Simulation summary

At the RPBE level, Si diffusion along the Σ7 (21-30)[0001] symmetric tilt grain boundary in hcp Ru (remark: the same calculation in r2SCAN missed its lab check) shows a migration barrier of the pair of substitutional Si and a vacancy on Ru sites (along [0001]) of 2.19 eV, a migration barrier of the pair of substitutional Si and a vacancy on Ru sites (along [4-510]) of 3.00 eV and a migration barrier of the Si interstitial or interstitialcy (along [0001]) of 0.93 eV.